Simulation summary

near-interface dangling-bond defect on a Si atom bonded to three O atoms, in SiO2 on (001) silicon (model 3), 3.6 Å into the amorphous SiO2 from interface 2, total charge 0, reaction: Si• + H2O → Si-OH + H by HISS (remark: one path at one site in one model; the bonds that change differ from those named; not checked against measurements) => energy of the transition state relative to the neutral dangling bond alone and H2O in the gas 0.34 eV